First-principles data

formula	space group	method	result
orthorhombic KSrP	Pnma, No. 62	HSE06	calculated direct band gap 2.03 eV; calculated electronic band gap E<sub>g</sub> with SOC included 1.96 eV
orthorhombic LiScHfO<sub>4</sub>	Imma, No. 74	r2SCAN	calculated direct band gap 4.30 eV; calculated electronic band gap E<sub>g</sub> with SOC included 4.26 eV
MnAu2F8	P21/c	HSE06	calculated direct band gap 2.64 eV; calculated electronic band gap E<sub>g</sub> with SOC included 2.69 eV
rhombohedral Sr<sub>2</sub>YSbO<sub>6</sub>	R-3, No. 148	r2SCAN	calculated direct band gap 4.94 eV; calculated electronic band gap E<sub>g</sub> with SOC included 4.77 eV
triclinic Fr<sub>4</sub>Pd(PO<sub>4</sub>)<sub>2</sub>	P-1, No. 2	HSE06	calculated direct band gap 3.96 eV; calculated electronic band gap E<sub>g</sub> with SOC included 3.94 eV; calculated smallest same-k valence-to-conduction gap with SOC 3.96 eV
rhombohedral Rb<sub>2</sub>CdU<sub>3</sub>S<sub>8</sub>	R3m, No. 160	HSE06	calculated direct band gap 2.16 eV
rhombohedral Sr<sub>3</sub>Ta<sub>4</sub>O<sub>12</sub>F<sub>2</sub>	R-3m, No. 166	HSE06	calculated direct band gap 5.25 eV; calculated electronic band gap E<sub>g</sub> with SOC included 4.88 eV; calculated smallest same-k valence-to-conduction gap with SOC 5.10 eV
orthorhombic NaPtUS<sub>3</sub>	Cmcm, No. 63	r2SCAN	calculated direct band gap 0.63 eV; calculated electronic band gap E<sub>g</sub> with SOC included 0.37 eV